{"compound": "Ag3NiHf2", "space_group": "P4mm", "method": "DFT-LDA", "magnetic moment per atom [μB/atom]": 0.0}
{"compound": "Mn6YGe6", "space_group": "P6/mmm", "method": "r2SCAN meta-GGA", "V/N [Å³ per atom]": 15}
{"compound": "ScCaSb", "space_group": "P4/nmm", "system": "neutral Sb self-interstitial (Sb_i), 24-atom host supercell", "method": "HSE06 hybrid DFT", "density of states within about 0.4 eV of the Fermi energy [states/eV per atom]": 0.556}
{"compound": "NbAgCs2S4(010) surface", "space_group": "Fddd", "system": "d_slab = 14.1 Å", "method": "HSE06 hybrid DFT", "calculated bandgap energy [eV]": 2.8}
{"compound": "WSTe", "space_group": "Cm", "system": "neutral antisite Te on the S sublattice (Te_S) (site 4 of 4), 24-atom host supercell", "method": "r2SCAN+rVV10", "mean radial displacement of the defect's first coordination shell (positive outward) [Å]": 0.081, "largest displacement of a host atom [Å]": 0.149}
{"compound": "Y8GeSe3S3", "space_group": "R-3m", "system": "neutral S vacancy defect (Vac_S), 30-atom host supercell", "method": "HISS", "density of states within about 0.4 eV of the Fermi energy [states/eV per atom]": 0.392}
{"compound": "AlGa2N2As(100) surface", "space_group": "Imm2", "system": "d_slab = 3.4 Å", "method": "r2SCAN meta-GGA", "conduction band minimum below the vacuum level [eV]": 3.6}
{"compound": "Pd5Pt5Fe2", "space_group": "C2/m", "method": "DFT (PBEsol)", "unit-cell parameter a [Å]": 11.55, "b lattice parameter [Å]": 3.839, "lattice constant c [Å]": 8.655}
{"compound": "PdAg2", "space_group": "I4/mmm", "method": "WC", "V/N [Å³ per atom]": 16}
{"compound": "Al2AgTi", "space_group": "I-4m2", "system": "neutral N interstitial (N_i), 36-atom host supercell", "method": "r2SCAN meta-GGA", "density of states within about 0.4 eV of the Fermi energy [states/eV per atom]": 0.700}
{"compound": "CaSrSi(110) surface", "space_group": "F-43m", "system": "d_slab = 12.9 Å", "method": "GW (G0W0@r2SCAN)", "calculated minimum direct band gap [eV]": 1.207}
{"compound": "Mo4WS4Se6", "space_group": "Cm", "method": "r2SCAN+D3(BJ)", "remark": "doubtful", "electron effective mass m* [m₀]": 0.66}